{"formula": "LiNa₃C₂O₆", "sg": "P6̄m2", "xc": "hybrid DFT (HSE06)", "computed Eg [eV]": 4.87}
{"formula": "BiNa₂Cs", "sg": "R3̄m", "case": "neutral sodium vacancy, 32-site supercell", "xc": "DFT (r2SCAN)", "average outward displacement of the defect's nearest neighbors [Å]": -0.123, "maximum atomic displacement in the host lattice [Å]": 0.313}
{"formula": "WCo", "sg": "P63/mmc", "case": "Ni substituting for Co, 1 in 18", "xc": "DFT (r2SCAN)", "lattice parameter along the a axis [Å]": 4.795, "unit cell dimension c [Å]": 7.754, "average of the 12 shortest interatomic distances from the doping site [Å]": 2.601, "volume change per atom [%]": 0.068}
{"formula": "V₇Nb₇Ta₇C₁₂P₂", "sg": "R3", "case": "pair in the far arrangement", "xc": "hybrid DFT (HSE06)", "remark": "doubtful: it includes the strain energy of another functional's geometry", "binding energy Eb of the defect pair (negative for attraction) [eV]": -0.651}
{"formula": "NiCoFe₃", "case": "(112̄0)-oriented slab, thickness ~7 Å, Al replacing the outermost Fe atoms", "xc": "DFT (r2SCAN)", "average DOS within approximately ±0.2 eV of the Fermi level [states/eV per atom]": 0.680, "spin polarization around the Fermi energy [%]": -53.43, "maximum site-projected spin moment [μ_B]": 2.928}
{"formula": "HgSr₂AsSb", "sg": "Cmc2₁", "case": "(010) surface, 16.7 Å thick film", "xc": "BEEF-vdW", "remark": "doubtful: it includes the strain energy of another functional's geometry", "γ_surf [J m-2]": 0.66}
{"formula": "In₈Ag₃Au", "sg": "Pm3̄m", "xc": "SevenNet-0 (machine-learned potential)", "bulk modulus B0 [GPa]": 43}
{"formula": "chalcopyrite-type zinc silicon diphosphide", "case": "iron atom occupying a silicon lattice site, 1 in every 8 substituted", "xc": "hybrid DFT (HSE06)", "substitution energy E_sub [eV]": 2.77}
{"formula": "Mo3VS6Se2", "sg": "Imm2", "case": "As substituting for Se, 1 in 4", "xc": "r²SCAN-L", "remark": "doubtful: it includes the strain energy of another functional's geometry", "substitution energy E_sub [eV]": 1.59}
{"formula": "NbTi", "case": "(110)-oriented slab, thickness ~14 Å, Ta replacing the outermost Nb atoms", "xc": "DFT (r2SCAN)", "computed Eg [eV]": 0.00}
{"formula": "NbW₂TiO₈", "sg": "Cmmm", "case": "(100) surface, 10.1 Å thick film", "xc": "DFT (r2SCAN)", "vacuum work function [eV]": 4.12}
{"formula": "SnNi₅As₂", "case": "(001)-oriented slab, ca. 11 Å thick, in the ordered crystal's own setting, outermost As sites occupied by Bi", "xc": "DFT-PBEsol", "vacuum work function [eV]": 4.18}